formula	symmetry	system	functional	remark	result	measured
In4P3Sb	R3m	-	PET-OMat-S (machine-learned potential)	-	K_0 50 GPa	-
ScAuAg2	P4mm	-	r2SCAN meta-GGA	-	unit-cell parameter a 3.450 angstrom; cell length c 6.180 angstrom; crystal density 10.33 g/cc; average nearest-neighbor distance 2.834 angstrom	-
YScAl2N4	C2/m	-	DFT (PBEsol)	-	transverse sound velocity v_t of the polycrystalline aggregate 4.896 km/s; elastic Debye temperature θ_D 738.4 K	-
ScMnNi4	F-43m	-	DFT (PBEsol)	-	near-Fermi-level density of states (DOS, window half-width ≈ 0.2 eV) 0.870 states/eV per atom; spin polarization near the Fermi level -43.95 %; arithmetic mean of the Voigt and Reuss shear moduli 81.99 GPa; VRH Young's modulus 212.1 GPa; elastic tensor component C11 259.9 GPa; elastic tensor component C12 126.8 GPa	-
CoPdB2	Amm2	-	rMS-RPBEl	-	average volume per atom 9 A^3/atom	-
SrLaAg2Ga2	P-3m1	-	HSE06 hybrid DFT	-	ΔH_f -0.4 eV/atom	-
HfZrTi2N2	Pm	-	r2SCAN meta-GGA	-	ΔH_f -1.4 eV/atom	-
Sc2TiGaC	P4/mmm	-	MACE-MPA-0 (machine-learned potential)	-	arithmetic mean of the Voigt and Reuss shear moduli 85.26 GPa; VRH Young's modulus 202.3 GPa; elastic tensor component C11 208.0 GPa; elastic tensor component C12 41.54 GPa; elastic tensor component C13 55.43 GPa; elastic tensor component C33 253.4 GPa	-
Cs3SO4F	P-43m	-	r2SCAN meta-GGA	without LO-TO splitting	highest phonon wavenumber at q = 0 (without LO–TO splitting) 1054 cm-1	-
CaLa3Fe4C4	I4mm	-	HSEsol	-	near-Fermi-level density of states (DOS, window half-width ≈ 0.4 eV) 0.486 states/eV per atom; enthalpy of mixing ΔH_mix from the P4/nmm end members CaFeC and LaFeC 7.449 meV atom⁻¹	-
orthorhombic Ga2Se3	Imm2	-	AFQMC	-	E_coh 3.452 eV/atom	Ga2Se3 (phase not stated): cohesive energy 3.37 eV per atom (heats of formation)
NbZnIn2	P4/mmm	-	HSE06 hybrid DFT	-	K_0 108 GPa	-
Mn2FeHf3Sb6	P-31m	-	LAK	-	net spin moment 1.0 Bohr magnetons per atom	-
AgCd2GaSe2S2	Fmm2	-	DFT (PBEsol)	-	ΔH_f -0.5 eV/atom	-
Cd5HgS6	P31m	-	PET-OMat-S (machine-learned potential)	-	average volume per atom 26 A^3/atom	-
La4Hg3Ga	R-3m	-	PET-OMAD-S (machine-learned potential)	without LO-TO splitting	highest phonon wavenumber at q = 0 (without LO–TO splitting) 117 cm-1	-
In2Ga2N3Sb	R3m	pressurized to 4 GPa	AM05	-	near-Fermi-level density of states (DOS, window half-width ≈ 0.2 eV) 0.135 states/eV per atom	-
AgAlTe2	P-4m2	-	mBEEF	-	harmonic average of the effective mass of holes over crystal directions 0.300 m₀	-
HgAlSCl	P3m1	-	PET-MAD-S 1.6+D3(BJ) (machine-learned potential)	-	average volume per atom 26 A^3/atom	-
CoPtCu10	C2/m	-	TM	-	near-Fermi-level density of states (DOS, window half-width ≈ 0.4 eV) 0.409 states/eV per atom; spin polarization near the Fermi level -22.77 %; max. atomic spin moment m_s 1.685 μ_B	-
Sr2Pt2GaGe	P4mm	-	SevenNet-l3i5 (machine-learned potential)	doubtful: it relaxed to a cell whose proportions differ from the given one's by over 8%	lowest zone-center optical phonon frequency (negative if imaginary) 54.42 cm-1	-
Nb2CuSi2	Immm	-	HSE06 hybrid DFT	-	ΔH_f -0.6 eV/atom	-
Ag2BrCl	Cmmm	-	BEEF-vdW	-	average volume per atom 32 A^3/atom	-
Ga3AlP3Sb	R3m	-	r2SCAN meta-GGA	-	crystal density 4.182 g/cc; average nearest-neighbor distance 2.394 angstrom; unit-cell parameter a 3.978 angstrom; cell length c 39.19 angstrom; mean bond length between the Sb site and its 4 nearest neighbours 2.570 angstrom	-
Ru2Al3	P-3m1	-	r2SCAN meta-GGA	-	bulk resistivity at room temperature 21 uOhm cm	-
Sb2GeO5	Cmc21	-	r2SCAN meta-GGA	-	average high-frequency dielectric constant 4.561; n_avg (long-wavelength limit, mean over directions) 2.136	-
TaNiCo	P63/mmc	using the TaIrCo cell parameters	HSE06 hybrid DFT	doubtful; without LO-TO splitting	highest phonon wavenumber at q = 0 (without LO–TO splitting) 272 cm-1	-
Ca4AlCo3O10	Cm	-	HSE06 hybrid DFT	doubtful: it includes the strain energy of another functional's geometry	enthalpy of mixing ΔH_mix from the Ima2 end members Ca2Al2O5 and Ca2Co2O5 7.932 meV atom⁻¹	-
LiAgB2Te4	I-4	-	DFT (PBEsol)	-	elastic tensor component C13 47.12 GPa; elastic tensor component C33 64.17 GPa; elastic tensor component C44 29.65 GPa; Hill-averaged Poisson ratio 0.324; v_L (polycrystal) 3.808 km/s; transverse sound velocity v_t of the polycrystalline aggregate 1.945 km/s	-
YNbGa	P4/nmm	-	PET-MAD-S 1.6 (machine-learned potential)	-	lowest zone-center optical phonon frequency (negative if imaginary) 93.08 cm-1	-
Ca3Ag	Pm-3m	-	HSE06 hybrid DFT	-	near-Fermi-level density of states (DOS, window half-width ≈ 0.2 eV) 0.723 states/eV per atom; average band velocity magnitude at E_F 3.836 10⁵ m/s	-
Zr3InC	Pm-3m	-	DFT-LDA	-	average volume per atom 18 A^3/atom	-